formula & case & theory & remark & result \\
\hline
pristine monoclinic ZrO2(-111) & N atom (in C2H6N; bonded to 2 C, and to 2 Zr of the surface) of the adsorbed product of the step SiMe3(NMe2) → SiMe3* + NMe2*, surface concentration Γ = 0.75 nm⁻² & r2SCAN ΔSCF on r2SCAN+rVV10 geometries & its lab check passed, but had no case like this; the product may have lower forms & N 1s core-level binding energy (CLBE, from the surface's pre-adsorption vacuum level, aligned to one measured peak) 402.70 eV \\
Al at an Ru site in a-Ru50Zr50 & site-averaged & RPBE on r2SCAN geometries & not checked against measurements; a learned potential made the glass; some hops differ from the host atom's; sites were chosen for an easy hop of the host's atom & energy gained on bringing a Ru vacancy from far away to a neighbouring site -0.21 eV \\
a-InGaZnO4 at a low density of 5.24 g/cm³ & Zn atom (bonded to 4 O; 3.63 Å from the defect) at an O vacancy holding one H (charge +1; as H on metal; the missing O was bonded to 1 In, 1 Ga and 1 Zn; nearest metals Ga at 1.5 Å, Zn at 2.4 Å, In at 3.3 Å, Zn at 3.4 Å and Zn at 3.4 Å) & HSE06 on r2SCAN geometries & such values missed their lab check; a learned potential made the glass & ⁶⁷Zn quadrupole coupling C_Q (eQV_zz/h) 40.0 MHz \\
wurtzite GaN doped with 16.7% Y on the cation sites & (0001) film, 0% epitaxial strain, one Ga40Y8N48 SQS supercell, single-domain state & LDA & the same calculation in r2SCAN+rVV10 missed its lab check & effective piezoelectric coefficient d33,f of a clamped film along the film normal 5.03 pm/V \\
the reaction MoH(CO)* → Mo(CO)* + H* on Mo(110) & - & harmonic transition-state theory on r2SCAN+rVV10//rev-vdW-DF2 & the same calculation in rev-vdW-DF2 missed its lab check on barriers & log10 k_fwd (s⁻¹) at 200 °C 8.7; log10 k_fwd (s⁻¹) at 300 °C 9.5; log10 k_fwd (s⁻¹) at 400 °C 10.1; common logarithm of the rate constant of the back reaction in s⁻¹ per site, at 300 °C and unit coverages 11.4 \\
reaction P2* → 2 P* on Si-terminated C54-TiSi2(111) & - & optB88-vdW//rev-vdW-DF2 & not checked against measurements & energy of reaction with all species adsorbed separately -0.17 eV \\
Si2H6(ads) on β-Si3N4(0001), surface termination 6.0 NH2/nm² + 6.0 NH/nm² & adsorbed as the whole molecule, 0.67 per square nanometre & HSE06-D3//r2SCAN+rVV10 & not checked against measurements & binding energy to the surface (negative if bound) -0.44 eV \\
isolated neutral Sn–Hf diatomic system & putative electronic ground state & scalar-relativistic r2SCAN & - & energy of the HOMO with the atoms 0.9 Å apart -4.32 eV; energy of the HOMO with the atoms 1 Å apart -4.56 eV; energy of the HOMO with the atoms 1.1 Å apart -4.43 eV; energy of the HOMO with the atoms 1.2 Å apart -4.35 eV; energy of the HOMO with the atoms 1.3 Å apart -4.88 eV; energy of the HOMO with the atoms 1.4 Å apart -4.82 eV \\